Simulation summary

| Compound | System | Functional | Remark | Result |
|---|---|---|---|---|
| reaction Ir(C2H4)2(Cp)* → Ir(C2H4)(Cp)* + C2H4* on Ir(211) precovered with 7.7 NH per nm² | slab area 1.82 × 10⁻¹⁴ cm² per cell | harmonic transition-state theory on RPBE//rev-vdW-DF2 | an adsorbate's ring lies on the surface, and has nearly left its metal; the barrier may be too high, as the path starts above the reactants' lowest state; DFT didn't follow the whole path; may be too fast, as any rise to the separated fragments isn't counted; the reactant is unbound in this method, so this means little | log10 k_fwd (s⁻¹) at 200 °C 12.6; log10 k_fwd (s⁻¹) at 300 °C 12.7; log10 k_fwd (s⁻¹) at 400 °C 12.8 |
| reaction Rh(CH2CHCHCH2)(Cp)* + O* → Rh(cyclo[CCHCHCHCH])(CH2CHCHCH2)* + OH* on Rh(111) precovered with 10.2 O per nm² | slab area 1.57 × 10⁻¹⁴ cm² per cell | harmonic transition-state theory on r2SCAN+rVV10//rev-vdW-DF2 | the same calculation in rev-vdW-DF2 missed its lab check on clean surfaces' barriers; an adsorbate's ring lies on the surface, and has nearly left its metal; the barrier may be too high, as the path starts above the reactants' lowest state; the slab's lower magnetic state isn't used; may be too fast, as any rise to the separated fragments isn't counted | log10 of the forward rate constant in s⁻¹ at 200 °C, per site at unit coverages -8.6; log10 of the forward rate constant in s⁻¹ at 300 °C, per site at unit coverages -4.7; log10 of the forward rate constant in s⁻¹ at 400 °C, per site at unit coverages -1.9 |